Computed values

r²SCAN+D3(BJ)-ATM run on CaCu2AlS4 (space group I-42m), neutral Al vacancy, 32-atom cell, from the pure elements (remark: doubtful: it includes the strain energy of another functional's geometry) finished: energy of formation = 5.40 eV
PBEsol run on perovskite SrHfS3 (space group Pnma), (100) slab, 14.1 Å thick film finished: electron affinity χ = 4.44 eV
LDA run on orthorhombic ordered Mg0.5Cd0.5S (space group Pmc2_1), (010) slab, 7.0 Å thick film (remark: doubtful: it includes the strain energy of another functional's geometry) finished: γ_surf = 0.50 J/m²
HISS run on orthorhombic Au6Ag2Ge (space group Cmmm), (010) slab, 21.1 Å thick film finished: D(E) averaged from about 0.2 eV below to about 0.2 eV above EF = 0.257 states/eV per atom
HSE06 run on monoclinic Sr3Au2In7 (space group C2/m), (100) slab, 5.0 Å thick film finished: calculated E_gap = 0.00 eV
PBEsol run on cubic FeCoNiAl (space group F-43m) finished: cell length a = 5.651 Å
r²SCAN-L run on AuInCr4S8 (space group F-43m), neutral Cr interstitial, 28-atom cell (remark: doubtful: the moment doesn't fit the electron count, so bands are partly filled on this k-mesh) finished: total magnetization of the cell = 28.66 Bohr magnetons, maximum spin magnetic moment on a single atom = 3.681 Bohr magnetons
HLE16 run on monoclinic Cs2BaCd2Se4 (space group C2/m), (010) slab, 8.9 Å thick film finished: calculated Eg^dir = 2.040 eV